DFT results

Compound & Symmetry & Case & Functional & Remark & Isotropic part of the zinc-67 hyperfine coupling [MHz] & Axial component (A∥ − A$_{iso}$)/2 of the ⁶⁷Zn hyperfine tensor [MHz] \\
\hline
wurtzite zinc oxide & P6$_{3}$mc, No. 186 & Tc-on-Zn substitution, charge +2, spin 1/2, about Cs symmetry, nucleus: Zn with 4 O at 1.91 to 2.19 Å, 3.02 Å from the atom with the most spin & PBEsol on HSE06 geometries & the ground state is unsure; the isotropic part lacks core polarization & 24.0 & 0.65 \\